Computed values

r2SCAN+rVV10 gives substitutional O on the Se site (O_{Se}) in 1T-TiSe₂ (site fraction 1/18) (remark: doubtful: the average over energy may be far from the value at the Fermi level itself, and can even change the other way) an average DOS within approximately ±0.4 eV of the Fermi level of 0.257 states/eV per atom. HSE06 predicts that Ir₂PtAl₃ (P4/mmm, no. 123) has an average DOS within approximately ±0.4 eV of the Fermi level of 0.163 states/eV per atom. GAM predicts that Ti₃Co₃Ni₂Al₂ (C2/m, no. 12) has an average DOS within approximately ±0.4 eV of the Fermi level of 0.870 states/eV per atom. r2SCAN+SOC gives Y₅ScPt₆ (C2/m, no. 12) an average DOS within approximately ±0.4 eV of the Fermi level of 0.540 states/eV per atom. LDA predicts that substitutional Cd on the Cu site (Cd_{Cu}) in YScAgCu (P4mm, no. 99) (site fraction 1/8) has an average DOS within approximately ±0.4 eV of the Fermi level of 0.889 states/eV per atom. r2SCAN+SOC predicts that substitutional Sc on the Zr site (Sc_{Zr}) (8-fold site) in Zr₅Pb₃ (P6₃/mcm, no. 193) (site fraction 1/20) has an average DOS within approximately ±0.4 eV of the Fermi level of 0.665 states/eV per atom. r2SCAN+SOC gives Li substituting for Ir in A15 V3Ir (Pm-3n) (1 in 8) an average DOS within approximately ±0.4 eV of the Fermi level of 0.785 states/eV per atom. PBEsol gives Mg substituting for Bi (site 1 of 2) in rhombohedral BaBiO3 (R-3) (1 in 6) an average DOS within approximately ±0.4 eV of the Fermi level of 0.085 states/eV per atom. HSE06 predicts that substitutional Ni on the Rh site (Ni_{Rh}) in Zr₂NbRh (P4/mmm, no. 123) (site fraction 1/8) has an average DOS within approximately ±0.4 eV of the Fermi level of 0.751 states/eV per atom. HSE06 predicts that Fe6Co3Pt4Ni3 (Cmmm) has an average DOS within approximately ±0.4 eV of the Fermi level of 0.254 states/eV per atom, a spin polarization near the Fermi level of -35.68 % and a maximum atom-resolved spin moment of 3.489 μ_B. PBEsol predicts that a neutral Ni vacancy (site 3 of 3) in Ni3Zn (I4/mmm) (32-atom cell) has an average DOS within approximately ±0.4 eV of the Fermi level of 1.189 states/eV per atom, a spin polarization near the Fermi level of -30.54 %, a total spin moment per cell of 7.096 μ_B and a maximum atom-resolved spin moment of 0.441 μ_B. PBEsol gives the ScBiS₂ (010) surface (C2/c, no. 15) (d_slab = 7.3 Å) (remark: doubtful) an average DOS within approximately ±0.4 eV of the Fermi level of 0.188 states/eV per atom. optB88-vdW predicts that a neutral Ga-on-La antisite in MgLaPd2Ga (I-4m2) (25-atom cell) has an average DOS within approximately ±0.4 eV of the Fermi level of 0.521 states/eV per atom. r²SCAN gives TiTa2AlC2 (P63/mmc) an average DOS within approximately ±0.4 eV of the Fermi level of 0.270 states/eV per atom. LDA gives Au₄Ag₂Cd₂Sn (C2/m, no. 12) an average DOS within approximately ±0.4 eV of the Fermi level of 0.305 states/eV per atom. r2SCAN+rVV10 predicts that substitutional Sn on the Co site (Sn_{Co}) in full-Heusler Co₂FeAl (site fraction 1/16) has an average DOS within approximately ±0.4 eV of the Fermi level of 0.329 states/eV per atom, a spin polarization near the Fermi level of 3.71 %, a total spin moment per cell of 41.62 μ_B and a maximum atom-resolved spin moment of 3.030 μ_B.